DFT results

- H abstraction step Mo((CH3)3CN)2Cl2* → Mo(CH3C(CH2)(CH3)N)((CH3)3CN)Cl2* + H* on molybdenum(110) at an Cl precoverage of 6.8 nm⁻², 1.75 nm² cell: RPBE//rev-vdW-DF2 transition-state energy relative to the gas-phase reactant 3.48 eV, TS energy shift, covered minus clean surface, gas-referenced 4.94 eV